First-principles data

At the r²SCAN level, gallium on the silicon site in TiSi (Pnma) shows a Bader charge on Ga of -0.99 e, a Ga site moment, m(Ga) of 0 μ_B, a V_rel of 3.0 Å³, a closest Ga-Si contact of 2.42 angstrom and a closest Ga-Ti contact of 2.58 angstrom.

At the LDA on r2SCAN+rVV10 geometries level, a free-standing HfO₂ slab (parent phase: polar orthorhombic Pca21, orientation: (111), cation layers: 6) (polar axis c, 1×2 cell, with 2 × (OH⁻ added on the positive face and H⁺ added on the negative face), doped with 2 Y for Hf and 1 O vacancy per 90 Å² cell, dopants in the outermost cation layer at the polarization's positive face) (remark: not checked against measurements; sensitive to the arrangement of H) shows a change in vacuum-level offset upon doping (positive-polarization face minus negative-polarization face) of -0.02 eV.

According to r2SCAN+rVV10, the reaction H(g) + CH3* → CH2* + H2(g) (abstraction by a radical) at a surface Si atom on 2×1-reconstructed 3C-SiC(001) surface, otherwise fully H-terminated (a neighbouring Si bears H, 1.52 nm² cell) has a d(H–H) at the TS (bond formed) of 0.96 angstrom, a d(C–H) at the TS (bond cleaved) of 1.32 angstrom and a lower bound on the imaginary vibrational wavenumber of the transition state of 1230 cm-1.

At the r²SCAN level, C on O's site with added F near the interface of amorphous Al2O3 on amorphous InGaZnO4 (2.8 Å into the amorphous InGaZnO4 from interface 1) (remark: one site in one model; one charge is only metastable; the glass itself may hold the carrier; includes a wider rearrangement of the stack; an unsure charge correction; the same calculation in HSE06 missed its lab check) shows an E(+5/+3) − EV, with EV of amorphous InGaZnO₄ of 1.63 eV.

At the HSE06 on r2SCAN geometries level, an O atom (bonded to 1 In, 2 Ga and 1 Zn at 1.94 to 2.12 Å) in a-In–Ga–Zn–O with cation ratio In:Ga:Zn = 1:4:1 (defect-free, quenched sample 8) (remark: such values missed their lab check; a learned potential made the glass; the sign means little, as η is near 1) shows a ¹⁷O quadrupolar coupling constant C_Q of 3.97 MHz.

At the PBE0-D3(BJ)//ωB97X-D3(BJ) level, the reactant complex of the gas-phase oxidative addition MoCp2 + GeH4 → MoH(GeH3)Cp2 (triplet) (remark: not checked against measurements) shows a relative enthalpy at 298 K (vs. separated reactants) of -11.1 kJ mol⁻¹.

At the LAK on r2SCAN geometries level, a metal with a share of the trapped electrons at interstitial H (charge -1; with two electrons trapped on metals) in a-In–Ga–Zn–O with cation ratio In:Ga:Zn = 2:1:2 (remark: such values missed their lab check, which had only other elements; a learned potential made the glass; most sites may ionize in a larger cell; some sites aren't minima in HSE06; most sites include a lasting rearrangement of the glass; most sites are probably less stable than at charge +1) shows a mean magnitude of the ¹¹⁵In quadrupolar coupling constant C_Q over the 9 sites coordinated by 5 O of 256 MHz.

According to LAK ΔSCF on r2SCAN geometries, an In atom (with a share of the trapped electrons; neighbours O at 2.11, 2.17, 2.21 and 2.54 Å; nearest metal Zn at 2.73 Å; 1.75 Å from the defect) at an O vacancy with one H 3.2 Å away (charge -1; as H on metal; the missing O was bonded to 3 In and 1 Ga; the metals nearest to the vacant site are Zn at 1.4 Å, In at 1.8 Å, In at 2.3 Å, Ga at 3.0 Å and Ga at 3.5 Å) in amorphous InGaZnO₄ with a low mass density of 5.53 g cm⁻³ (remark: not checked against measurements; a learned potential made the glass; metals trap two of the electrons, and in HSE06 such forms are almost never as stable as charge +1; includes a lasting rearrangement of the glass; without the cell's charged background, about 0.2 eV higher per unit of positive charge) has an In 3d core-level binding energy shift relative to the In average in the defect-free film of -0.20 eV.

At the r2SCAN+rVV10 level, a shorted wurtzite-Al₀.₆₇Sc₀.₃₃N (0001) capacitor with Pt(111) as the lower and Au(111) as the upper electrode (8 cation planes thick, ordered alloy with zigzag chains of the rarer cation, fcc Pt and fcc Au strained to fit the film, abrupt single-domain model, polarized toward the top interface) (remark: not checked against measurements) shows a zero-field Pz of the mid-film structure (layered hexagonal reference) of 103.4 μC cm⁻², an electric displacement D at the film center of 102.5 μC cm⁻², a mid-film ε⊥ (vs. bulk clamped to the film's in-plane lattice) of -0.4 % and a mean out-of-plane polar cation–anion off-centring in the bulk material of 0.50 angstrom.

According to PBEsol on HSE06 geometries, O on As's site next to Si on Ga's site in zinc-blende GaAs (F-43m) (charge +1, spin 1/2, about C1 symmetry, nucleus: Ga with 3 As at 2.45 to 2.48 Å, with the most spin) (remark: this charge is never the stable one) has a spin-up minus spin-down electron count in the atom's Voronoi cell of 0.314 electrons.

At the optB88-vdW on rev-vdW-DF2 geometries level, an ordered monolayer of the aminosilane C8H21NSi (O-H* + R-SiMe2(NMe2) → O-SiMe2R* + HNMe2, R = butyl) on hydroxylated wurtzite ZnO(0001), with 5.6 bridging OH per nm² (remark: not checked against measurements; the polar slab has an unscreened field; a small difference, which magnifies errors) shows a grafting energy per additional molecule between grafting densities of 2.22 and 2.77 nm⁻² (negative = favourable) of -1.6 eV.

At the r2SCAN+rVV10 level, a gain peak (mostly the antisymmetric C-H stretch of CH3 bonded to O) in the infrared difference spectrum (after less before, reacting groups only, field normal to the surface, 20 cm-1 line width) of the step O-Hf(OMe)3* → O-HfH(OMe)2* + H2C=O (earlier: Hf(OMe)4 monomer binds at O-H and loses OMe as MeOH) on low-cristobalite SiO₂(101) (single-silanol coverage: 4.9 nm⁻²) (1.6 nm² cell) (remark: such values missed their lab check in r2SCAN+rVV10; the product may have lower forms) shows a harmonic normal-mode frequency of 3098 cm-1.